First-principles data

According to GGA-PBEsol, GB diffusion of Pt in the Σ5 (210)[001] symmetric tilt GB of fcc Ir (remark: the same calculation in r2SCAN missed its lab check) has an Em(Pt_Ir–V_Ir) along [001] of 1.65 eV, an Em(Pt_Ir–V_Ir) along [1-20] of 1.81 eV, a diffusion barrier of the Pt interstitial or interstitialcy along [001] of 1.56 eV and a diffusion barrier of the Pt interstitial or interstitialcy along [1-20] of 2.18 eV.